{"compound": "HfZrO4", "space_group": "Pc", "system": "Rh at the Hf position (Rh_Hf), M_tot = 1 μ_B at q = -2, M_tot = 0 μ_B at q = -3, metastable state at q = -2", "method": "HISS", "remark": "such barriers missed their lab check, and real ones can be far lower", "classical barrier to electron trapping by the defect in charge state -2, from configuration-coordinate curves [eV]": 0.14, "Marcus activation energy for electron capture by the defect in charge state -2 [eV]": 0.14}
{"compound": "4H-SiC", "system": "H–Cl defect pair (H_i–Cl_C), C(k) site, total magnetization 0 μ_B (q = +2) and 1 μ_B (q = +1)", "method": "HISS", "remark": "from an extrapolated curve; such barriers missed their lab check, and real ones can be far lower", "height of the crossing point above the initial-state minimum in the configuration coordinate diagram, hole capture at q = +1 [eV]": 1.66}
{"compound": "Si", "system": "Zn–Zn defect pair (Zn_Si–Zn_Si), spin state with total moment 1 μB for defect charge -1 and 0 μB for defect charge -2", "method": "DD-r2SCAN", "remark": "such barriers missed their lab check, and real ones can be far lower", "classical barrier to electron trapping by the defect in charge state -1, from configuration-coordinate curves [eV]": 0.99, "Marcus activation energy for electron capture by the defect in charge state -1 [eV]": 1.56}
{"compound": "bixbyite In2O3", "space_group": "Ia-3", "system": "As at the O position (As_O), spin state with total moment 1 μB for defect charge +4 and 0 μB for defect charge +3", "method": "DFT (r2SCAN)", "remark": "it has rearranged away from the named sites; one charge is never the lowest (negative U); the host also self-traps holes; such barriers missed their lab check, and real ones can be far lower", "height of the crossing point above the initial-state minimum in the configuration coordinate diagram, hole capture at q = +3 [eV]": 0.00, "hole capture barrier from Marcus theory (initial charge state +3) [eV]": 0.00}
{"compound": "α-Al2O3", "space_group": "R-3c", "system": "interstitial Fe (Fe_i), spin state with total moment 1 μB for defect charge +3 and 0 μB for defect charge +2", "method": "HISS", "remark": "the spin is unsure; such barriers missed their lab check, and real ones can be far lower", "height of the crossing point above the initial-state minimum in the configuration coordinate diagram, hole capture at q = +2 [eV]": 0.28, "hole capture barrier from Marcus theory (initial charge state +2) [eV]": 0.26}
{"compound": "rutile SnO2", "space_group": "P42/mnm", "system": "Pd at the Sn position (Pd_Sn), spin state with total moment 1 μB for defect charge +1 and 0 μB for defect charge 0", "method": "HISS", "remark": "such barriers missed their lab check, and real ones can be far lower", "classical barrier to electron trapping by the defect in charge state +1, from configuration-coordinate curves [eV]": 0.93, "Marcus activation energy for electron capture by the defect in charge state +1 [eV]": 0.95, "height of the crossing point above the initial-state minimum in the configuration coordinate diagram, hole capture at q = 0 [eV]": 0.02, "hole capture barrier from Marcus theory (initial charge state 0) [eV]": 0.02}
{"compound": "hexagonal La2O3", "system": "C at the La position (C_La), spin state with total moment 2 μB for defect charge -3 and 1 μB for defect charge -4", "method": "DFT (r2SCAN)", "remark": "the same atoms are lower as another defect; the host also self-traps holes; such barriers missed their lab check, and real ones can be far lower", "height of the crossing point above the initial-state minimum in the configuration coordinate diagram, hole capture at q = -4 [eV]": 1.85, "hole capture barrier from Marcus theory (initial charge state -4) [eV]": 1.81}
{"compound": "quartz (SiO2)", "space_group": "P3221", "system": "P–P defect pair (P_Si–P_Si), spin state with total moment 1 μB for defect charge +1 and 0 μB for defect charge 0", "method": "hybrid DFT (HSE06)", "remark": "one charge is never the lowest (negative U); one vibration describes it poorly; from an extrapolated curve; such barriers missed their lab check, and real ones can be far lower", "classical barrier to electron trapping by the defect in charge state +1, from configuration-coordinate curves [eV]": 0.41}